Simulation summary

| formula | symmetry | functional | remark | magnetic moment per atom [Bohr magnetons per atom] |
|---|---|---|---|---|
| Zr6MnRu3Ga2O2 | R-3m, No. 166 | GGA-PBEsol | - | 0.09 |
| Mg3Be7H20 | Pc, No. 7 | r2SCANh | - | 0.00 |
| Cu2SnPS4F | P2 | r2SCAN+rVV10 | - | 0.00 |
| Cs2Se (cesium selenide) | P4_2/mnm, No. 136 | r²SCAN | - | 0.00 |
| Ba5GeN2 | Pnma | r²SCAN | - | 0.00 |
| white tin (tin) | - | r²SCAN | - | 0.00 |
| GeSi2O2 | P2221 | r²SCAN | - | 0.00 |
| Au4MoO4 | P2_1/c, No. 14 | r²SCAN | the magnetic order is undecided | 0.01 |
| Nb2CrZnB4 | Pmmm, No. 47 | r²SCAN | - | 0.00 |
| Hf3O5 | P-1, No. 2 | r²SCAN | - | 0.01 |
| Ca3Y2Bi3 | P63/mcm | r2SCAN+rVV10 | - | 0.00 |
| ZnScNb2N5 | P2/m, No. 10 | r²SCAN | - | 0.00 |
| Mg2VSe4F | Pm, No. 6 | r2SCAN+rVV10 | the magnetic order is undecided | 0.13 |
| ordered AlTe0.5S2.5 | P1, No. 1 | r2SCAN+rVV10 | - | 0.00 |
| SnMoO5 | Pbcn | r2SCAN+rVV10 | - | 0.00 |
| Sc4MgMn | F-43m, No. 216 | GGA-PBEsol | - | 0.00 |